{"formula": "tetragonal Fe8B3C", "sg": "P422", "xc": "MACE-MPA-0 (machine-learned potential)", "minimum optical phonon frequency ω_min at the Γ point (imaginary modes negative) [1/cm]": -287.4}
{"formula": "trigonal TaV3S4Se4", "sg": "P3m1", "xc": "rVV10", "formation energy from the elements [eV per atom]": -0.81}
{"formula": "trigonal YZrAu2Ge2", "sg": "P3m1", "xc": "MACE-MPA-0 (machine-learned potential)", "C44 [GPa]": 58.95, "Poisson's ratio (Voigt–Reuss–Hill average)": 0.314, "polycrystalline longitudinal sound velocity [km/s]": 3.852, "polycrystalline shear wave velocity [km/s]": 2.005, "Debye temperature derived from elastic moduli [K]": 245.3}
{"formula": "trigonal CsTlHfF6", "sg": "P312", "xc": "LDA", "volume [Å3/atom]": 21.0}
{"formula": "Cs2ZnSnTe4", "sg": "I-42m", "xc": "PET-OMat-S (machine-learned potential)", "minimum optical phonon frequency ω_min at the Γ point (imaginary modes negative) [1/cm]": 32.06}
{"formula": "monoclinic Au2HgGeS2Te2", "sg": "C2", "xc": "PBEsol", "remark": "doubtful", "relative permittivity εr (electronic contribution, averaged over directions)": 11.53, "static refractive index n(0) averaged over directions": 3.396}
{"formula": "tetragonal Lu2PdAg", "sg": "P4/mmm", "xc": "PET-OMat-S (machine-learned potential)", "remark": "without LO-TO splitting", "top zone-centre optical mode [1/cm]": 116}
{"formula": "Sc3S2", "sg": "R-3m", "case": "-1.2% uniaxial strain along [0001]", "xc": "SCAN+rVV10", "density of electronic states g(E) within roughly 0.2 eV on either side of the Fermi level [states/eV per atom]": 0.842}
{"formula": "Pb3Ge2Se2Te3", "sg": "Imm2", "xc": "TPSSh", "calculated minimum direct band gap [eV]": 0.896}
{"formula": "tetragonal ScW2Si2", "sg": "P4/mbm", "xc": "LDA", "density of electronic states g(E) within roughly 0.2 eV on either side of the Fermi level [states/eV per atom]": 0.569}
{"formula": "K2Ag2ThS4", "sg": "C2/m", "case": "-0.8% uniaxial strain along [100]", "xc": "HSE06", "volume [Å3/atom]": 25.4}
{"formula": "Sr5SSe4", "sg": "I4/mmm", "case": "at 1 GPa", "xc": "PBEsol", "volume [Å3/atom]": 28.5}
{"formula": "hexagonal Ti4GePN2", "sg": "P-6m2", "case": "in the V4GePN2 lattice", "xc": "PBEsol", "electrical resistivity at 300 K [μΩ cm]": 15.8}
{"formula": "LuSc5N6", "sg": "P-3m1", "xc": "LDA", "density of electronic states g(E) within roughly 0.4 eV on either side of the Fermi level [states/eV per atom]": 0.050}
{"formula": "tetragonal NbAuAl2", "sg": "P4/mmm", "case": "in the NbRhAl2 lattice", "xc": "r2SCAN", "density of electronic states g(E) within roughly 0.2 eV on either side of the Fermi level [states/eV per atom]": 0.306, "average vF [10⁵ m/s]": 6.349, "free-carrier plasma energy averaged over all directions [eV]": 5.257, "intraband plasma frequency ωp (E ∥ ab) [eV]": 5.381, "orientation-averaged ρλ product [10⁻¹⁶ Ω m²]": 13.52, "resistivity–mean free path product in the basal plane [10⁻¹⁶ Ω m²]": 12.47}
{"formula": "Ag2HgSnS2Se2", "sg": "Fmm2", "xc": "MACE-MPA-0+D3(BJ) (machine-learned potential)", "formation energy from the elements [eV per atom]": -0.25}
{"formula": "diamond cubic tin", "case": "ε_[001] = +1.6%, uniaxial", "xc": "GFN1-xTB (tight binding)", "E(ε) − E(0) [meV per atom]": 0.991, "σ (uniaxial, tension positive) [GPa]": 0.570}
{"formula": "tetragonal ZrCu2Sn2", "sg": "I4/mmm", "xc": "r2SCAN", "mass density [g/cm^3]": 8.007, "mean nearest-neighbour distance [Å]": 2.676, "lattice parameter a [Å]": 3.963, "c-axis length [Å]": 12.04, "average distance from the Sn site to its 5 nearest neighbors [Å]": 2.604}
{"formula": "cubic LuNi4Au", "sg": "F-43m", "xc": "HSE06", "remark": "without LO-TO splitting", "top zone-centre optical mode [1/cm]": 324}
{"formula": "ZrAuCu4", "sg": "F-43m", "case": "+1.6% biaxial strain in the (111) plane", "xc": "r2SCAN", "volume [Å3/atom]": 14.1}
{"formula": "monoclinic Na2TlInBr4", "sg": "P2/m", "xc": "r2SCAN", "formation energy from the elements [eV per atom]": -1.40}
{"formula": "rhombohedral Te2Se", "sg": "R3m", "case": "(0001) plane strained biaxially by -1%", "xc": "HSE06+D3(BJ)", "calculated band gap Eg [eV]": 0.82}
{"formula": "hexagonal LiSrP", "sg": "P-6m2", "case": "(11-20) plane strained biaxially by -1.2%", "xc": "mBJ", "calculated minimum direct band gap [eV]": 1.875}
{"formula": "orthorhombic ruthenium diboride", "case": "(100) plane strained biaxially by -1%", "xc": "r2SCAN", "remark": "without LO-TO splitting", "top zone-centre optical mode [1/cm]": 838}